DFT results

Calculations on a (100)-oriented surface of tetragonal GaAu5Sr [I-4m2, tetragonal] (t_film = 3.6 Å) with LDA yield a computed electronic band gap of 0.00 eV.
Calculations on a (110) film of GaN (about 8 Å thick) with PBEsol yield an a-axis lattice constant of 2.986 Å, a b-axis length of 4.223 Å, an avg. NN distance rNN of 2.034 Å and a vertical height h between the lowest and highest atoms of 5.828 Å.